| compound | system | functional | remark | binding energy Eb of the zirconium 3d5/2 level with respect to the vacuum level of the surface without adsorbates (calibrated to one measured line) [eV] |
|---|---|---|---|---|
| OH-terminated m-ZrO2(-111) (4.5 bridging OH nm⁻²) | surface Zr atom (bonded to 7 O, and to O of the adsorbate; 1.2 Å below the adsorbate-free surface's top heavy atom) beside the adsorbed product of the step OH* + MeSO3H → O3SMe* + H2O, adsorption density 0.75 nm⁻² | PBEsol ΔSCF on r2SCAN+rVV10 geometries | its lab check passed, but had no case like this; its calibration, in a metal, may not carry over; the product may have lower forms; less sure for a transition metal in a compound | 186.22 |